{"compound": "N on O's site near the interface of amorphous Al2O3 on amorphous InGa3Zn2O8", "system": "0.2 Å into the amorphous InGa3Zn2O8 from interface 1, at a site bonded to 1 Al + 1 Ga + 1 Zn", "method": "HSE06", "remark": "one site in one model; shallow levels aren't counted; a nearby site is lower; a lower state of another sort isn't counted; includes a wider rearrangement of the stack; a more oxidized form may be more stable; its depth differs with its charge", "q(EF = E_VBM), a-InGa3Zn2O8 [e]": 5, "q at EF = E_CBM of amorphous InGa3Zn2O8 [e]": -1}